DFT results

Task: estimate the HISS result for a Si dangling bond (backed by three Si, a centre of the Pb family) with added NH2 near the interface of SiO2 on strained Si0.75Ge0.25(110), lattice-matched in-plane to Si (0.8 Å into the Si0.75Ge0.25 from interface 2) (remark: one site in one model; the site was built around H, so may be tight; a lower structure may be missing; its depth differs with its charge; not checked against measurements).
Answer: binding energy (positive if bound) relative to a free NH2 radical, charge 0 before and after 3.38 eV, E_bind (> 0 for bound) with respect to free NH2•, E_F at VBM(Si0.75Ge0.25) 3.36 eV, passivation energy relative to a free NH2 radical (positive for binding), mid-gap Fermi level in Si0.75Ge0.25 3.38 eV and binding energy of NH2 (positive for bound) referenced to the free NH2 radical, E_F at the conduction-band minimum of Si0.75Ge0.25 3.38 eV